Calculated properties

| compound | case | functional | remark | Ir–N bond length in the adsorbate [Å] | d_max(C-O) within the adsorbate [Å] |
|---|---|---|---|---|---|
| Ir(CH3NC(CH3)NCH2)(CO)2 adsorbed on Ir(111) precovered with 23.6 B per nm² | 1.61 nm² cell | rev-vdW-DF2 | the surface itself rearranges; the search may have missed a lower arrangement of the layer | 2.30 | 1.16 |